Computed values

According to SCAN, a two-dimensional crystal of NiBr₂ (nickel bromide) has a largest spin moment on one atom of 1.522 μB.